Calculated properties

* HfO2 (Pca21), Al on Hf's site next to Ta on Hf's site, charge +1, spin 1/2, about C1 symmetry, nucleus: Hf with 7 O at 2.01 to 2.33 Å, 2.33 Å from the atom with the most spin: r2SCAN on HSE06 geometries (remark: the electron may be partly the host's own; the isotropic part lacks core polarization) isotropic ¹⁷⁷Hf hyperfine coupling a -8.12 MHz, axial ¹⁷⁷Hf hyperfine coupling b (A∥ = a + 2b) -0.18 MHz
* interstitial-type O defect near the boundary of non-crystalline Al$_{2}$O$_{3}$ on non-crystalline InGaZn$_{4}$O$_{7}$, 6.7 Å into a-InGaZn$_{4}$O$_{7}$ from interface 1, q = +2: 2 O neighbours, q = -2: 1 Ga + 1 In + 2 Zn neighbours: HSE06 (remark: one site in one model; this method missed its lab check) isotropic O-17 hyperfine coupling of the atom with the most spin (charge state +1) -53.4 MHz
* amorphous InGaZnO_x (In/Ga/Zn molar ratio 3/2/1), Ga atom (neighbours O at 1.80, 1.89 and 1.90 Å; nearest metal Zn at 2.66 Å; 1.83 Å from the defect) with the most spin in its sphere at an O vacancy with one H 3.4 Å away (charge 0; as H on metal; the missing O was bonded to 1 Ga and 3 Zn; the metals nearest to the vacant site are Zn at 1.7 Å, Ga at 1.8 Å, Zn at 2.0 Å, In at 3.2 Å and Ga at 3.5 Å): r2SCAN (remark: a learned potential made the glass; this form is never the stable one in HSE06) net s spin on the atom (in its PAW sphere) 0.084 electrons, net p spin on the atom (in its PAW sphere) 0.112 electrons, net d spin on the atom (in its PAW sphere) 0.010 electrons
* the reaction AlH(CH3)2* → Al(CH3)2* + H* on Al-terminated RuAl(100) precovered with 2.5 (EtCp) per nm², 1.61 nm² cell: r2SCAN+rVV10//rev-vdW-DF2 (remark: the same calculation in rev-vdW-DF2 missed its lab check on clean surfaces' barriers; the layer rearranges into a higher form than its reference, and a lower one may exist; the search may have missed a lower arrangement of the layer) activation barrier from the adsorbed reactant 1.62 eV, energy of the transition state relative to the gas-phase reactant 0.07 eV
* bare monoclinic ZrO$_{2}$(001) substrate, ordered monolayer of the alcohol C12H26O (R-OH → RO* + H*, R = dodecyl, H* on a surface anion), 3.73 × 10¹⁴ molecules/cm², 1 per cell: BEEF-vdW on rev-vdW-DF2 geometries (remark: this kind of calculation missed its lab check; such changes were mostly too negative; the surface may rebuild to a lower form) change in work function on coating (the step in the vacuum level, with no band bending) -1.11 eV
* near-interface O vacancy in a-SiO$_{2}$/β-Ga$_{2}$O$_{3}$($\bar{2}$01), site with 4 Ga nearest neighbours, 6.1 Å into β-Ga$_{2}$O$_{3}$ from interface 2: HSE06 (remark: one site in one model; a metastable level; not converged with the cell's size; an unsure charge correction; this method missed its lab check; includes rebonding) vertical level above valence band of β-Ga2O3 (charge +1 to +2) 1.08 eV, relaxation energy after the vertical transition (charge +1 to +2) 2.43 eV, mass-weighted displacement ΔQ between the charge states (+2/+1) 16.3 amu^½ Å
* C-type Y$_{2}$O$_{3}$, Bi incorporated on the Y sublattice, charge +1, spin 1/2, on the Y site with 6 O at a mean 2.28 Å, about S6 symmetry, nucleus: Y with 6 O at 2.24 to 2.33 Å, 4.03 Å from the atom with the most spin, mean of 6 alike: HSE06 (remark: this charge is never the stable one; the isotropic part lacks core polarization) principal ⁸⁹Y hyperfine value (smallest in size) -0.81 MHz, principal ⁸⁹Y hyperfine value (middle in size) -0.83 MHz, principal ⁸⁹Y hyperfine value (largest in size) -1.82 MHz
* the reaction W(CH3)6(g) + 3 N2H4(g) → W(s) + 6 HCN(g) + 12 H2(g): ωB97M-V with measured sublimation enthalpies (remark: this method missed its lab check) reaction enthalpy at 298 K 3.40 eV